First-principles data

| formula | symmetry | case | method | remark | result |
|---|---|---|---|---|---|
| orthorhombic LaHo2S4 | No. 63 | - | Meep, on r2SCAN | - | wire grid polarizer contrast ratio at 365 nm 1.8 dB; wire-grid transmittance T at λ = 365 nm 94 % |
| orthorhombic LiAlS2 | No. 33 | (010) facet | DFT-r2SCAN | - | IP 6.68 eV |
| tetragonal ordered AlSb0.5As0.5 | No. 122 | - | r2SCAN+rVV10 | - | κ_L along a at 300 K (BTE, r2SCAN) 43.19 W m-1 K-1; b-axis κ_l at T = 300 K obtained by solving the BTE with the r²SCAN functional 43.19 W m-1 K-1; lattice thermal conductivity κ_L in the c direction at 300 K from the phonon BTE with the r2SCAN functional 39.65 W m-1 K-1; phonon mean free path at which the normalized cumulative κ_L reaches 0.5 (BTE with r2SCAN, T = 300 K) 410.8 nm; isotope-pure κ_ph at T = 300 K, averaged over directions (BTE, r2SCAN) 42.90 W m-1 K-1; four-phonon scattering rate of heat-carrying phonons normalized to their total rate at 300 K (Boltzmann equation, r2SCAN functional) 15.0 % |
| orthorhombic Ca2AlF7 | No. 62 | - | DFT-r2SCAN | - | E_form -4.09 eV atom⁻¹ |
| DyNbO4 | C2/c | - | r2SCAN0 | - | E_form -3.53 eV atom⁻¹ |
| cubic SiN2 | No. 205 | temperature: 300 | DFT-HSE06 | - | lattice thermal conductivity along the c axis at 300 K (BTE, HSE06) 239.00 W m-1 K-1 |
| BaSnS2 | P21/c | - | the Wannier-Mott model (on r2SCAN's masses and permittivity) | by the Wannier-Mott model | calculated exciton binding energy included in the optical gap 0.15 eV |
| rhombohedral CaBi2Se4 | No. 166 | pair: Bi Ca | a learned potential, in random cells that it relaxed and DFT didn't | - | ordering energy from a machine-learning potential, with cells relaxed by the potential rather than by DFT 26 meV per atom |
| orthorhombic SrRuO3 | No. 62 | (101) facet | DFT-r2SCAN | - | surface formation energy 1.33 J m-2 |
| chalcopyrite-type BeSiP2 | - | carriers: electrons | a model fitted to full electron-phonon transport (PBEsol, on bands fitted to HSE06's) | - | highest direction-averaged electron power factor (PF), modelled by a fit to full matrix elements 57 μW/(cm K²) |
| monoclinic AgBr2 | No. 12 | - | r2SCAN+rVV10 | - | bulk modulus K 24 GPa |
| LaMoO4 | C2/c | - | r2SCAN+rVV10 | - | rigidity modulus 55 GPa; elastic modulus (E) 146 GPa |